Simulation summary

DFT-r2SCAN gives AuIrZr (#63) a V/N of 17.9 A^3/atom.

r2SCAN+rVV10 gives ordered Cd0.25Zn0.75P2 (#5) a V/N of 20.3 A^3/atom.